Computed values

With r2SCAN ΔSCF, we obtain for a Ta atom (bonded to 5 N at 2.18 to 2.72 Å and 1 Ta at 2.98 Å; 2.4 Å into the electrode from the electrode's outer plane) in a stack of TaN(001)/a-Al2O3/TaN(001) MIM structure (remark: atoms' shifts narrowly missed their lab check; one small model of the interface; the stack has a lower, rebuilt form) a shift in Ta 4f core-electron binding energy (CEBE) on going from TaF5 gas (vacuum-level zero) to the solid (Fermi-level zero) of -12.48 eV and a Ta 4f binding energy shift relative to the average peak position in the electrode interior of -0.71 eV.